{"formula": "anatase TiO2", "case": "Ag at the Ti position", "xc": "DD-RSH-CAM", "emission width at 300 K (electron capture at charge -1) [eV]": 0.70}
{"formula": "amorphous Al2O3 with 7.2 OH per nm²", "case": "reaction [CHO2]* + Mo(CO)6 → [CHO2]Mo(CO)5* + CO at a full inhibitor layer of HCOOH (bound by HCOOH + OH* → CHO2* + H2O; 4.5 per nm²), 1.11 nm² cell", "xc": "rev-vdW-DF2//r2SCAN+rVV10", "remark": "not checked against measurements; one patch of a glass that a learned potential made; the slab has a lower form", "transition-state energy (relative to the separated reactants) [eV]": 0.85, "activation barrier (from the adsorbed state) [eV]": 1.28, "reaction energy (from the separated reactants to the adsorbed products) [eV]": 0.32, "reaction energy (from the separated reactants to the separated products) [eV]": 0.41}
{"formula": "polar Pca2₁ phase of Hf0.5Zr0.5O2 with 6.25 cat.% Lu and 6.25 cat.% Ta", "case": "0 GPa, Hf14Zr14Lu2Ta2O64 quasirandom supercell, single configuration, single domain, 1-axis on the long axis, 3-axis on the polarization vector as defined from cubic fluorite", "xc": "DFT-PBEsol", "remark": "not checked against measurements", "elastic constant C44 [GPa]": 85, "elastic constant C55 [GPa]": 87, "elastic constant C66 [GPa]": 125}
{"formula": "HF-mediated Ge–O cleavage of Ge(OH)3-OSiH3 in water (cluster model for the oxide of SiGe)", "case": "explicit solvation by 3 further H2O, 1 mol dm⁻³ etchant, by an associative mechanism", "xc": "PBE0-D3(BJ)/SMD//B3LYP-D4", "remark": "this method missed its lab check; in ωB97M-V/SMD it lies below a neighboring minimum, so is no barrier from that side", "Gibbs energy of the second transition state relative to the separated reactants (H transfer, 25 °C) [kJ/mol]": 21.3}
{"formula": "low-density a-InGaZnO4 (ρ = 5.53 g/cm³)", "case": "Ga atom (bonded to 4 O at 1.82 to 1.90 Å) (the lower in coupling of 2 such), undefected host, quenched structure no. 7", "xc": "HSE06 on r2SCAN geometries", "remark": "such values missed their lab check; a learned potential made the glass", "quadrupole coupling C_Q of ⁷¹Ga [MHz]": -19.2}
{"formula": "Si(nPr)(OMe)3 adsorbed on amorphous SiO2 with 4.1 Si-CH3 per nm²", "case": "coverage 0.69 × 10¹⁴ cm⁻², molecular state", "xc": "r2SCAN+rVV10", "remark": "one small patch, and a learned potential made the glass", "net Bader charge on the adsorbate [e]": 0.00, "vacuum level shift on adsorption [eV]": 0.05}
{"formula": "stepped Rh(211) with one Rh atom at a depth of 4.5 Å replaced by As", "xc": "r2SCAN+rVV10 on rescaled rev-vdW-DF2 geometries", "remark": "the same calculation in rev-vdW-DF2 missed its lab check on pure metals; the slab may have a lower magnetic state", "substitution energy (As taken from gaseous AsH3 minus 3/2 H2, Rh returned to solid Rh) [eV]": -0.63}
{"formula": "As-site-doped GaAs (F-43m) with 8.1×10²⁰ O atoms per cm³ (3.7% of that sublattice)", "case": "periodically doped with neutral impurities, r2SCAN cell parameters from before doping, excluding SOC", "xc": "HSE06 on r2SCAN geometries", "remark": "not checked against measurements; its carriers are neither clearly free nor bound", "calculated mean energy of the impurity band in the gap (above the valence band edge) [eV]": 1.00, "calculated bottom of the impurity band in the gap (above the valence band edge) [eV]": 0.00, "calculated top of the impurity band in the gap (above the valence band edge) [eV]": 1.45, "filling of the impurity band in the gap [%]": 50, "share on O of the impurity band in the gap [%]": 7, "share on O's neighbors of the impurity band in the gap [%]": 35}
{"formula": "gas-phase dissociation NEt⁺ (rearranged) → H2CN + CH3⁺", "case": "parent molecule: ethylnitrene", "xc": "ωB97M-V//ωB97X-D3(BJ)", "remark": "not checked against measurements", "dissociation energy at 0 K [eV]": 3.82}
{"formula": "clean (110) surface of molybdenum", "case": "reaction Hf(NMe2)4 → Hf(NMe2)3* + NMe2* (Hf(NMe2)4 = tetrakis(dimethylamido)hafnium), 1.12 nm² periodic slab, gas held at 10 Pa", "xc": "transition-state theory on rev-vdW-DF2//r2SCAN+rVV10", "remark": "this method missed its lab check on sticking probabilities; a higher saddle may lie on the way; with estimated vibrations", "log10 of the rate constant of the reaction from the adsorbed state in s⁻¹ (250 °C)": 8.2}
{"formula": "gaseous CrH", "case": "name: chromium monohydride", "xc": "B2GP-PLYP-D3(BJ)//ωB97X-D3(BJ)", "remark": "not checked against measurements", "vertical ionization energy [eV]": 7.63, "adiabatic ionization energy [eV]": 7.60, "vertical electron affinity [eV]": 0.36}
{"formula": "dissociation of adsorbed SiH2 into adsorbed SiH and an adsorbed H atom on Si-terminated MnP-type RhSi(011) (axes b < a < c)", "xc": "harmonic transition-state theory on RPBE//rev-vdW-DF2", "remark": "the saddle has no imaginary mode on a rigid slab", "log10 of the forward rate constant in s⁻¹ (200 °C)": 9.2, "log10 of the forward rate constant in s⁻¹ (300 °C)": 9.8, "log10 of the forward rate constant in s⁻¹ (400 °C)": 10.2, "log10 of the backward rate constant in s⁻¹ (300 °C, per site at unit coverages)": 8.7}
{"formula": "Si-terminated (10-11) slab of hexagonal MoSi2 with adsorbed cyclic CH(SiI3)CHCHCHCH", "xc": "detailed balance with unit sticking on r2SCAN+rVV10//rev-vdW-DF2", "remark": "the same calculation in rev-vdW-DF2 missed its lab check on binding energies", "log10 of the desorption rate constant in s⁻¹ (200 °C)": 1.5, "log10 of the desorption rate constant in s⁻¹ (300 °C)": 4.7, "log10 of the desorption rate constant in s⁻¹ (400 °C)": 6.9}
{"formula": "gas-phase reaction MoF5(SMe) → MoF5 + SMe", "xc": "PBE0-D3(BJ)", "Mo-S distance to the leaving ligand in the reactant [Å]": 2.316, "total Wiberg-Mayer bond order to the leaving ligand": 1.22, "relaxed force constant of the bond that breaks [N/m]": 225, "Bader charge on the leaving ligand in the reactant [e]": -0.08, "electronic dissociation energy to unrelaxed fragments [kJ/mol]": 240}
{"formula": "gaseous pyridine", "xc": "r2SCAN-D4//ωB97X-D3(BJ)", "adiabatic ionization energy [eV]": 8.82}
{"formula": "amorphous Si3N4 with 4.3 NH2 and 4.3 NH per nm²", "case": "bis(ethylcyclopentadienyl)ruthenium adsorbed on a full inhibitor layer of 1,2,4-triazole (bound by triazole + NH2* → C2H2N3* + NH3; 3.4 per nm²), 1.16 nm² cell", "xc": "r2SCAN+rVV10", "remark": "not checked against measurements; one patch of a glass that a learned potential made; the slab has a lower form", "molecular adsorption energy (negative if bound) [eV]": -0.89}
{"formula": "the reaction CH3CH2C* → CH3CHC* + H* on Si-terminated IrSi(011) (axes b < a < c)", "xc": "RPBE//rev-vdW-DF2", "activation barrier from the adsorbed reactant [eV]": 1.20}
{"formula": "gas-phase dissociative electron attachment e⁻ + Ga(C5Me5)Me2 → Ga(C5Me5)Me + CH3⁻", "xc": "r2SCAN-D4//ωB97X-D3(BJ)", "remark": "not checked against measurements", "thermochemical threshold energy at 0 K [eV]": 2.92}
{"formula": "monoclinic HfO2", "case": "N–Ti complex (N(i)–Ti(Hf)), global-minimum configuration found for each charge state", "xc": "DFT-r2SCAN", "remark": "not checked against measurements", "lowest principal value of the elastic dipole (positive if it expands the crystal) (charge -1, Fermi level at the valence band top) [eV]": -5.0, "middle principal value of the elastic dipole (positive if it expands the crystal) (charge -1, Fermi level at the valence band top) [eV]": 5.2, "highest principal value of the elastic dipole (positive if it expands the crystal) (charge -1, Fermi level at the valence band top) [eV]": 8.5}
{"formula": "gas-phase formation of SiCl3CH2CH3 and Al(C2H5)2Cl from SiCl4 and Al(C2H5)3 via ligand exchange", "xc": "transition-state theory with Eckart tunneling on ωB97M-V//ωB97X-D3(BJ)", "remark": "not checked against measurements", "log10 of the reaction probability per collision (100 °C, high-pressure limit)": -16.8, "log10 of the reaction probability per collision (200 °C, high-pressure limit)": -14.6, "log10 of the reaction probability per collision (300 °C, high-pressure limit)": -13.1, "log10 of the reaction probability per collision (400 °C, high-pressure limit)": -12.1}
{"formula": "HN(CH3)2 adsorbed on Al-terminated theta-CuAl2(001)", "xc": "rev-vdW-DF2", "remark": "this method missed its lab check on binding energies", "harmonic free energy of adsorption at 10 Pa (200 °C) [eV]": 0.08, "harmonic free energy of adsorption at 10 Pa (300 °C) [eV]": 0.33, "harmonic free energy of adsorption at 10 Pa (400 °C) [eV]": 0.58}
{"formula": "cyclo[CH2CHCHCHCHCH] adsorbed on the Si-terminated (112) surface of tetragonal WSi2", "xc": "rev-vdW-DF2", "remark": "this method missed its lab check", "formation energy (against CH4(g) and H2(g)) [eV]": 5.02}
{"formula": "unsupported 8-cation-layer ZrO2 (-101) slab cleaved from the monoclinic P21/c phase", "case": "clean surface, 2×1 supercell", "xc": "r2SCAN+rVV10", "remark": "not checked against measurements", "polar displacement of the cations relative to the anions in the film's middle (in-plane magnitude) [Å]": 0.040, "polar displacement of the cations relative to the anions in the film's middle (out-of-plane magnitude) [Å]": 0.000}
{"formula": "monoclinic InAl7N8", "sg": "Cm", "case": "K at the In position, atomically ordered alloy", "xc": "DFT-HSE06", "remark": "this charge state isn't settled", "distance from the K atom to its nearest neighbour, N (charge +2) [Å]": 2.31, "displacement of the K atom from the lattice site (charge +2) [Å]": 0.03, "distance from the K atom to its nearest neighbour, N (charge +1) [Å]": 2.30, "displacement of the K atom from the lattice site (charge +1) [Å]": 0.10, "distance from the K atom to its nearest neighbour, N (charge -1) [Å]": 2.26, "displacement of the K atom from the lattice site (charge -1) [Å]": 0.23}
{"formula": "polar o-ZrO2 with 6.25% of the cations replaced by Y and 1.56% of the O sites left vacant as compensation", "case": "(111) thin film under +1% epitaxial strain, equal biaxial, one Zr30Y2O63 SQS supercell, single-domain, Cartesian 1 along the longest lattice vector of the polar cell, 3 along +P with fluorite as the zero of polarization", "xc": "DFT (LDA)", "remark": "not checked against measurements", "elastic constant C11 [GPa]": 357, "elastic constant C22 [GPa]": 378, "elastic constant C33 [GPa]": 371, "elastic constant C23 [GPa]": 128, "elastic constant C13 [GPa]": 118, "elastic constant C12 [GPa]": 148}
{"formula": "the gas-phase dissociative ionization e⁻ + SbFCl → SbF + Cl⁺ + 2 e⁻", "xc": "r2SCAN-D4//ωB97X-D3(BJ)", "remark": "not checked against measurements", "thermochemical threshold energy at 0 K [eV]": 16.42}
{"formula": "gas-phase dissociative ionization e⁻ + AlH(nPr) → AlH⁺ + nPr + 2 e⁻", "xc": "B2GP-PLYP-D3(BJ)//ωB97X-D3(BJ)", "remark": "not checked against measurements", "thermochemical threshold energy at 0 K [eV]": 9.86}
{"formula": "gas-phase reaction AlMe2(OiPr) + NH3 → AlMe2(NH2) + iPrOH", "xc": "CCSD(T)//PBE0-D3(BJ)", "remark": "not checked against measurements", "reaction enthalpy at 298 K [kJ/mol]": 44.8}
{"formula": "pristine iridium (111) substrate", "case": "C atom (in C2H6B; bonded to 3 H and B, and to Ir of the surface) of reacted BMe3 (split into C2H6B (on Ir) and CH3 (on Ir)), surface coverage 0.98 nm⁻²", "xc": "PBEsol ΔSCF on r2SCAN+rVV10 geometries", "remark": "its lab check passed, but had no case like this; other products may be lower", "core-level C 1s binding energy (from the Fermi level, calibrated to one measured line) [eV]": 283.55}
{"formula": "amorphous In-Ga-Zn-O (In:Ga:Zn = 10:1:1)", "case": "O atom (bonded to 3 In at 2.06 to 2.19 Å), undefected host, quenched structure no. 1", "xc": "r2SCAN with semicore states", "remark": "such values missed their lab check; a learned potential made the glass", "quadrupole coupling C_Q of ¹⁷O [MHz]": 2.00}
{"formula": "gaseous Mo(allyl)3", "case": "name: tris(allyl)molybdenum", "xc": "binary-encounter-Bethe (BEB) theory on Hartree-Fock orbitals with an ωB97M-V threshold", "remark": "not checked against measurements; Hartree-Fock's electronic state may differ from DFT's", "peak total electron-impact ionization cross section [Å²]": 28.0, "electron energy at the peak of the ionization cross section [eV]": 72}
{"formula": "monoclinic YAl3N4", "sg": "Cm", "case": "Ga at the Al position, ordered alloy, Wyckoff position 2a, coordinated by 4 N at an average distance of 1.96 Å", "xc": "DD-RSH-CAM", "remark": "this charge state isn't settled", "distance from the Ga atom to its nearest neighbour, N (charge +1) [Å]": 1.96, "displacement of the Ga atom from the lattice site (charge +1) [Å]": 0.13, "distance from the Ga atom to its nearest neighbour, N (charge 0) [Å]": 1.97, "displacement of the Ga atom from the lattice site (charge 0) [Å]": 0.01}